{"compound": "tungsten carbide", "space_group": "#187", "system": "indium diffusing by the vacancy mechanism, substitutional on the W site, paired with V_W", "method": "RPBE on r2SCAN geometries", "remark": "not checked against measurements", "solute-vacancy binding energy (positive if they attract) [eV]": 0.90}
{"compound": "palladium silicide", "space_group": "#189", "system": "niobium diffusing by the vacancy mechanism, substitutional on the Pd site, paired with V_Pd", "method": "RPBE on r2SCAN geometries", "remark": "not checked against measurements", "solute-vacancy binding energy (positive if they attract) [eV]": 0.09}
{"compound": "ScAl", "space_group": "#221", "system": "tantalum diffusing by the vacancy mechanism, substitutional on the Sc site, paired with V_Sc", "method": "optB86b-vdW on r2SCAN geometries", "remark": "not checked against measurements", "solute-vacancy binding energy (positive if they attract) [eV]": 0.18}
{"compound": "ruthenium aluminide", "space_group": "#221", "system": "germanium diffusing by the vacancy mechanism, begun from Ge on an Ru site and an Ru vacancy, lowest pair configuration with Ge relocated to an Al site", "method": "RPBE on r2SCAN geometries", "remark": "not checked against measurements; the host rearranges differently round the pair and the lone vacancy", "solute-vacancy binding energy (positive if they attract) [eV]": 0.55}
{"compound": "Mo3Si", "space_group": "Pm-3n", "system": "La migration by the vacancy mechanism, on Mo's site, paired with a vacancy of Mo", "method": "RPBE on r2SCAN geometries", "remark": "not checked against measurements", "solute-vacancy binding energy (positive if they attract) [eV]": 2.95}
{"compound": "platinum dialuminide", "space_group": "#225", "system": "scandium diffusing by the vacancy mechanism, substitutional on the Al site, paired with V_Al", "method": "RPBE on r2SCAN geometries", "remark": "not checked against measurements", "solute-vacancy binding energy (positive if they attract) [eV]": 0.18}
{"compound": "ruthenium monosilicide", "space_group": "#221", "system": "cadmium diffusing by the vacancy mechanism, substitutional on the Si site, paired with V_Si", "method": "RPBE on r2SCAN geometries", "remark": "not checked against measurements; may not be converged with the cell's size", "solute-vacancy binding energy (positive if they attract) [eV]": -0.08}
{"compound": "nickel monosilicide", "space_group": "#62", "system": "lanthanum diffusing by the vacancy mechanism, substitutional on the Si site, paired with a Si vacancy, b < a < c setting", "method": "r2SCAN meta-GGA", "remark": "not checked against measurements; may not be converged with the cell's size; the host rearranges differently round the pair and the lone vacancy", "solute-vacancy binding energy (positive if they attract) [eV]": 2.11}
{"compound": "VN", "space_group": "P-6m2", "system": "Cr migration by the vacancy mechanism, on V's site, paired with a vacancy of V", "method": "RPBE on r2SCAN geometries", "remark": "not checked against measurements", "solute-vacancy binding energy (positive if they attract) [eV]": 0.04}
{"compound": "Ni₂Al₃", "space_group": "#164", "system": "titanium diffusing by the vacancy mechanism, substitutional on the Al site, paired with V_Al", "method": "optB86b-vdW on r2SCAN geometries", "remark": "not checked against measurements", "solute-vacancy binding energy (positive if they attract) [eV]": 0.14}
{"compound": "IrAl", "space_group": "#221", "system": "molybdenum diffusing by the vacancy mechanism, substitutional on the Al site, paired with V_Al", "method": "RPBE on r2SCAN geometries", "remark": "not checked against measurements", "solute-vacancy binding energy (positive if they attract) [eV]": 0.07}
{"compound": "Ti₂CN", "space_group": "#141", "system": "yttrium diffusing by the vacancy mechanism, ordered compound, not a random alloy, X_Ti–V_Ti pair (X = migrating atom)", "method": "PBEsol on r2SCAN geometries", "remark": "not checked against measurements", "solute-vacancy binding energy (positive if they attract) [eV]": 0.09}
{"compound": "hafnium diboride", "space_group": "#191", "system": "platinum diffusing by the vacancy mechanism, substitutional on the Hf site, paired with V_Hf", "method": "optB86b-vdW on r2SCAN geometries", "remark": "not checked against measurements; may not be converged with the cell's size", "solute-vacancy binding energy (positive if they attract) [eV]": 0.50}
{"compound": "nickel disilicide", "space_group": "#225", "system": "antimony diffusing by the vacancy mechanism, substitutional on the Si site, paired with V_Si", "method": "optB86b-vdW on r2SCAN geometries", "remark": "not checked against measurements", "solute-vacancy binding energy (positive if they attract) [eV]": 0.70}
{"compound": "rhodium aluminide", "space_group": "#221", "system": "bismuth diffusing by the vacancy mechanism, substitutional on the Rh site, paired with V_Rh", "method": "optB86b-vdW on r2SCAN geometries", "remark": "not checked against measurements; may not be converged with the cell's size", "solute-vacancy binding energy (positive if they attract) [eV]": 0.38}
{"compound": "Ru₂Al₃", "space_group": "#139", "system": "antimony diffusing by the vacancy mechanism, substitutional on the Al site, paired with V_Al", "method": "r2SCAN meta-GGA", "remark": "not checked against measurements", "solute-vacancy binding energy (positive if they attract) [eV]": 0.72}
{"compound": "niobium disilicide", "space_group": "#180", "system": "iridium diffusing by the vacancy mechanism, substitutional on the Nb site, paired with V_Nb", "method": "PBEsol on r2SCAN geometries", "remark": "not checked against measurements", "solute-vacancy binding energy (positive if they attract) [eV]": 0.41}
{"compound": "tantalum hemicarbide", "space_group": "#164", "system": "rhodium diffusing by the vacancy mechanism, substitutional on the Ta site, paired with V_Ta", "method": "optB86b-vdW on r2SCAN geometries", "remark": "not checked against measurements", "solute-vacancy binding energy (positive if they attract) [eV]": 0.57}
{"compound": "Nb₄N₃", "space_group": "#139", "system": "cadmium diffusing by the vacancy mechanism, substitutional on the Nb site, paired with V_Nb", "method": "optB86b-vdW on r2SCAN geometries", "remark": "not checked against measurements", "solute-vacancy binding energy (positive if they attract) [eV]": 0.31}
{"compound": "dititanium nitride", "space_group": "#136", "system": "calcium diffusing by the vacancy mechanism, substitutional on the Ti site, paired with V_Ti", "method": "optB86b-vdW on r2SCAN geometries", "remark": "not checked against measurements", "solute-vacancy binding energy (positive if they attract) [eV]": 0.34}
{"compound": "OsAl", "space_group": "#221", "system": "tantalum diffusing by the vacancy mechanism, begun from Ta on an Os site and an Os vacancy, lowest pair configuration with Ta relocated to an Al site", "method": "optB86b-vdW on r2SCAN geometries", "remark": "not checked against measurements; the host rearranges differently round the pair and the lone vacancy", "solute-vacancy binding energy (positive if they attract) [eV]": 0.88}
{"compound": "titanium monosilicide", "space_group": "#62", "system": "palladium diffusing by the vacancy mechanism, on the Ti site, paired with a V_Ti, axes b < c < a", "method": "RPBE on r2SCAN geometries", "remark": "not checked against measurements", "solute-vacancy binding energy (positive if they attract) [eV]": 0.39}
{"compound": "zirconium disilicide", "space_group": "#63", "system": "palladium diffusing by the vacancy mechanism, on Zr's site, paired with a Zr vacancy, axes c < a < b", "method": "RPBE on r2SCAN geometries", "remark": "not checked against measurements", "solute-vacancy binding energy (positive if they attract) [eV]": -0.09}
{"compound": "hafnium nitride", "space_group": "#225", "system": "indium diffusing by the vacancy mechanism, substitutional on the N site, paired with V_N", "method": "PBEsol on r2SCAN geometries", "remark": "not checked against measurements", "solute-vacancy binding energy (positive if they attract) [eV]": 0.31}
{"compound": "zirconium carbide", "space_group": "#225", "system": "cobalt diffusing by the vacancy mechanism, substitutional on the Zr site, paired with V_Zr", "method": "PBEsol on r2SCAN geometries", "remark": "not checked against measurements", "solute-vacancy binding energy (positive if they attract) [eV]": 2.70}
{"compound": "tantalum nitride", "space_group": "#189", "system": "lanthanum diffusing by the vacancy mechanism, substitutional on the Ta site, paired with V_Ta", "method": "PBEsol on r2SCAN geometries", "remark": "not checked against measurements; may not be converged with the cell's size; a structure wasn't relaxed in its final electronic state", "solute-vacancy binding energy (positive if they attract) [eV]": 0.62}
{"compound": "V2AlC", "space_group": "P63/mmc", "system": "Re migration by the vacancy mechanism, on Al's site, paired with a vacancy of Al", "method": "PBEsol on r2SCAN geometries", "remark": "not checked against measurements", "solute-vacancy binding energy (positive if they attract) [eV]": -0.06}
{"compound": "nickel monoaluminide", "space_group": "#221", "system": "scandium diffusing by the vacancy mechanism, substitutional on the Ni site, paired with V_Ni", "method": "r2SCAN meta-GGA", "remark": "not checked against measurements", "solute-vacancy binding energy (positive if they attract) [eV]": 0.21}